Within HSE06, S on Si's site next to a vacancy of Si in diamond cubic Si (space group Fd-3m) (charge +1, spin 1/2, about Cs symmetry, nucleus: Si with 4 Si at 2.35 to 2.36 Å, 5.92 Å from the atom with the most spin, mean of 2 alike) (remark: the isotropic part lacks core polarization) is found to have a Fermi-contact hyperfine coupling a for silicon-29 of -11.1 MHz and an anisotropic ²⁹Si hyperfine constant b (A∥ = a + 2b) of -2.00 MHz.